Crystal & Symmetry & Case & Functional & Result \\
\hline
Na4Ge2Se5 & P-1 & neutral Se vacancy defect (VSe) & r2SCAN+rVV10 & vacancy-induced Δμ_tot 0.00 Bohr magnetons \\
InAsSe3 & Cmc21 & interstitial Se & the study of a defect (r2SCAN+rVV10, against HSE06's band edges) & E_form (mid-gap Fermi level, growth conditions favoring the defect) 1.26 eV; energy to form the interstitial from its elemental reservoir at a mid-gap Fermi level 1.26 eV \\
Ba2Nb2TeO10 & Pbca & - & r2SCAN+rVV10 & net spin moment 0.00 μB per atom \\
BaAl2Te4 & P4/nbm & - & the study of doping limits (r2SCAN, against HSE06's band edges) & CBM energy minus n-type Fermi-level pinning energy -0.07 eV; p-type Fermi level limit above Ev 0.12 eV; minimum of the electron and hole doping limits -0.07 eV \\